First-principles data

When Sr₂BiF₂ [I4/mmm] is calculated with DFT (r2SCAN), the volume-normalised absorption cross-section of a small spherical particle in water over 400–700 nm is 37 μm²/μm³ and the volume-normalised absorption cross-section of a small spherical particle in water over 700–1350 nm is 3.3 μm²/μm³.

When LaAg4Al8 [I4/mmm] is calculated with DFT (r2SCAN), the volume-normalised absorption cross-section of a small spherical particle in water over 400–700 nm is 10 μm²/μm³ and the volume-normalised absorption cross-section of a small spherical particle in water over 700–1350 nm is 3.4 μm²/μm³.

We ran DFT (r2SCAN) on Zr6NiP2 [P-62m] and found that its volume-normalised absorption cross-section of a small spherical particle in water over 400–700 nm is 15 μm²/μm³ and its volume-normalised absorption cross-section of a small spherical particle in water over 700–1350 nm is 4.3 μm²/μm³.

When La2MgIn [Pmmm] is calculated with DFT (r2SCAN), the volume-normalised absorption cross-section of a small spherical particle in water over 400–700 nm is 20 μm²/μm³ and the volume-normalised absorption cross-section of a small spherical particle in water over 700–1350 nm is 5.4 μm²/μm³.